Q: What does r²SCAN+rVV10 give for monoclinic (P21/c) Hf0.5Zr0.5O2 with Sr on 3.12% of the cation sites, compensating vacancies on 1.56% of the O sites and uncompensated vacancies on 1.56% of the O sites (stress-free, one quasi-random Zr16Hf15SrO62 cell)?
A: The ECN of Sr is 5.2, the mean bond length at Sr sites is 2.451 Å, the ECN of Hf is 6.6, the mean bond length at Hf sites is 2.124 Å, the ECN of Zr is 6.5 and the mean bond length at Zr sites is 2.138 Å.